Simulation summary

| Crystal | Symmetry | Method | Work function φ [eV] |
|---|---|---|---|
| Ta2N(221) slab | No. 136 | r2SCAN | 3.67 |